Calculated properties

* Bi5Ir2O12 in No. 12, gap: HSE06: r2SCAN, with independent particles thickness for an optical density of 3 at 193 nm 67 nm, film's refractive index n at 193 nm 2.36, film's extinction coefficient k at 193 nm 1.55
* Fe6Si2B in P-62m, gap: HSE06: r2SCAN, with independent particles thickness for an optical density of 3 at 193 nm 51 nm, film's refractive index n at 193 nm 2.11, film's extinction coefficient k at 193 nm 2.07
* CoRh2O4 in Fd-3m, gap: HSE06: r2SCAN with the gap of HSE06, with independent particles thickness for an optical density of 3 at 193 nm 131 nm, film's refractive index n at 193 nm 2.17, film's extinction coefficient k at 193 nm 0.80
* Zr3In in Pm-3m, gap: HSE06: r2SCAN+rVV10, with independent particles thickness for an optical density of 3 at 193 nm 57 nm, film's refractive index n at 193 nm 2.03, film's extinction coefficient k at 193 nm 1.85
* half-Heusler yttrium platinum bismuthide, gap: HSE06: r2SCAN, with independent particles thickness for an optical density of 3 at 193 nm 41 nm, film's refractive index n at 193 nm 1.68, film's extinction coefficient k at 193 nm 2.59
* Pd3AgBi in No. 11, gap: HSE06: PBEsol, with independent particles thickness for an optical density of 3 at 193 nm 66 nm, film's refractive index n at 193 nm 1.48, film's extinction coefficient k at 193 nm 1.64
* SrMnBiF in P4/nmm, gap: HSE06: r2SCAN with the gap of HSE06, with independent particles thickness for an optical density of 3 at 193 nm 54 nm, film's refractive index n at 193 nm 1.16, film's extinction coefficient k at 193 nm 2.08
* HfBi in No. 63, gap: HSE06: r2SCAN, with independent particles thickness for an optical density of 3 at 193 nm 40 nm, film's refractive index n at 193 nm 1.56, film's extinction coefficient k at 193 nm 2.71
* NaCd4As3 in R-3m, gap: HSE06: r2SCAN, with independent particles thickness for an optical density of 3 at 193 nm 55 nm, film's refractive index n at 193 nm 0.95, film's extinction coefficient k at 193 nm 2.04
* Pd2ZrIn in No. 225, gap: HSE06: r2SCAN, with independent particles thickness for an optical density of 3 at 193 nm 48 nm, film's refractive index n at 193 nm 1.19, film's extinction coefficient k at 193 nm 2.29
* MnCo3Ga4 in No. 8, gap: HSE06: r2SCAN, with independent particles thickness for an optical density of 3 at 193 nm 40 nm, film's refractive index n at 193 nm 1.74, film's extinction coefficient k at 193 nm 2.67